First-principles data

We ran DFT-HSE06 on an O vacancy close to the o-Hf₀.₅Zr₀.₅O₂(100)/a-SiO₂ heterointerface (5.7 Å into the orthorhombic Hf0.5Zr0.5O2 from interface 2, at a site bonded to 2 Hf + 1 Zr) (remark: one site in one model; a metastable level; this method missed its lab check) and found that its vertical level above valence band of orthorhombic Hf0.5Zr0.5O2 (charge -1 to -2) is 5.68 eV, its E_relax after vertical transition (-1 → -2) is 0.75 eV, its vertical level above valence band of orthorhombic Hf0.5Zr0.5O2 (charge -2 to -1) is 4.15 eV, its E_relax after vertical transition (-2 → -1) is 0.79 eV and its configuration-coordinate difference ΔQ between the -1 and -2 charge states is 2.8 amu^½ Å.

When the surface reaction cyclo[C(CHCH)CHCHCHCH](ads) → cyclo[C(CHCH)CCHCHCH](ads) + H(ads) on Rh(211) is calculated with RPBE//rev-vdW-DF2 (remark: not checked against measurements), the reaction energy at infinite separation of the adsorbed species is 0.29 eV.

We ran ωB97X-D3(BJ) on gaseous EtC≡CEt⁺ (doublet, cation of: 3-hexyne) and found that its Hirshfeld spin population on each C atom that bears no H is 0.37.

When an In atom (neighbours O at 1.99, 2.07, 2.13 and 2.27 Å; nearest metal Ga at 3.00 Å; 2.29 Å from the defect) at an O vacancy (charge +1; the missing O was bonded to 4 In; nearest metals In at 2.2 Å, In at 2.3 Å, In at 2.3 Å, Ga at 3.3 Å and Ga at 3.6 Å) in amorphous oxide of In and Ga in the atomic ratio 1:2 is calculated with HSE06 on r2SCAN geometries (remark: not checked against measurements; a learned potential made the glass; it may ionize in a larger cell; this method's Ga and In couplings were 30 to 70% too small in two measured radicals; the isotropic part lacks core polarization; this form is never the stable one in HSE06), the ¹¹⁵In Fermi contact hyperfine coupling is 1263 MHz, the ¹¹⁵In hyperfine interaction along the principal axis of weakest coupling is 1229 MHz, the ¹¹⁵In HFCC (intermediate-magnitude principal component) is 1234 MHz and the strongest principal hyperfine coupling to the indium-115 nucleus is 1325 MHz.

When a surface Al atom (bonded to 6 Ru and 4 Al, and to Ru of the adsorbate; level with the adsorbate-free surface's top heavy atom; one of 2 alike) beside intact adsorbed (2,4-dimethylpentadienyl)(ethylcyclopentadienyl)ruthenium on bare, unpassivated (110) RuAl (coverage 1.00 per nm²) is calculated with r2SCAN+rVV10 (remark: partly dissociated, with a bond stretched by over 18%), the minimum Al–Ru bond length is 2.51 Å, the longest Al–Ru bond length is 2.66 Å, the length of the shortest aluminum–aluminum bond is 2.90 Å, the Al-Al bond length (max) is 2.96 Å and the aluminum–ruthenium bond distance to the adsorbate is 2.57 Å.

When the etch reaction 1/2 Y2O3(s) + 3 Hacac(g) → Y(acac)3(g) + 1.5 H2O(g) of Y₂O₃ (bulk) (space group Ia-3) is calculated with ωB97M-V//r2SCAN+rVV10 (remark: only r2SCAN+rVV10 has a lab check's verdict), the overall reaction energy, normalised to the number of atoms removed is -0.39 eV.

When SiH2Me2 adsorbed on bare Cu(111) (coverage 1.14 per nm², intact) is calculated with r2SCAN+rVV10, the shortest bond from adsorbate Si to surface Cu is 2.39 Å, the shortest bond from adsorbate H to surface Cu is 1.60 Å and the largest Si-H bond length change, adsorbed minus free molecule is 0.205 Å.

When hydrogen interstitial near the heterointerface of an amorphous Al₂O₃ film on amorphous InGa₃Zn₂O₈ (0.6 Å into the amorphous InGa3Zn2O8 from interface 1, bonded to 1 O at charge +1, bonded to 1 Zn at charge -1, Fermi level at the VBM of amorphous InGa3Zn2O8, against H2 molecules) is calculated with HISS (remark: one site in one model; its depth differs with its charge; not checked against measurements), the defect formation energy E_f for q = +1 is -3.87 eV.